DFT results

a-In-Zn-O (cation ratio In:Zn = 1:3), O atom (neighbours Zn at 2.02 Å (which has 4 O), Zn at 2.03 Å (4 O), In at 2.20 Å (5 O), In at 2.24 Å (6 O)), defect-free, melt-quenched sample 6 by r2SCAN (remark: not checked against measurements; a learned potential made the glass) -> initial-state chemical shift of the O 1s binding energy from its mean in the defect-free film -0.04 eV